Simulation summary

At the DFT-PBEsol level, ordered In₀.₅Ga₀.₅As₀.₂₅Sb₀.₇₅ in Amm2 shows a compression modulus of 49 GPa.

At the revPBE level, Zn₂SO in P4/mmm shows a compression modulus of 108 GPa.